Calculated properties

[r2SCAN+rVV10] Cu3BSe4 (space group I-42m): bulk modulus B0 = 89 GPa
[DFT (PBEsol)] Zr4PtCu intermetallic (space group I422): bulk modulus B0 = 137 GPa
[r2SCAN meta-GGA] DyAgO2 (space group R-3m): bulk modulus B0 = 119 GPa
[r2SCAN meta-GGA] BaCoO2 (space group P3121): bulk modulus B0 = 91 GPa
[r2SCAN meta-GGA] La11LuY12O24(O2)12 (space group Cm): bulk modulus B0 = 142 GPa
[r2SCAN meta-GGA] terbium rhodium germanide TbRh2Ge2 (space group I4/mmm): bulk modulus B0 = 146 GPa
[r2SCAN meta-GGA] Hf5Sn2 (space group P-3m1): bulk modulus B0 = 119 GPa
[r2SCAN meta-GGA] Zr4Zn3 (space group P6/mmm): bulk modulus B0 = 103 GPa
[r2SCAN meta-GGA] Ti3Mn2Hg (space group P4/mmm): bulk modulus B0 = 90 GPa
[r2SCAN meta-GGA] CaFe2I8 (space group P-3m1): bulk modulus B0 = 9 GPa
[r2SCAN meta-GGA] titanium tantalum tin carbide Ti7Ta8SnC16 (space group P-1): bulk modulus B0 = 288 GPa
[r2SCAN+rVV10] Rb4OI (space group P4/nmm): bulk modulus B0 = 9 GPa